Computed values

Calculations on Er on Zn's site in ZnInGaO4 (R3m) (ordered model, charge +1, no free-carrier scattering, 1e20 defects/cm³, 300 K, relaxation-time approximation) with HSE06 (partly with r²SCAN force constants) + T-matrix and Boltzmann transport (remark: the same calculation in r2SCAN missed its lab check on dopants that give free carriers; the defect's scattering is probably a little low; the real, disordered material conducts heat much less well) yield a mean free path below which phonons carry 50% of the heat of 170 nm.